Simulation summary

Q: What does r²SCAN give for MgAl2SiN4 (I-42m)?
A: The lattice thermal conductivity along the most conductive direction at 300 K (r2SCAN) is 125.55 W/(m K).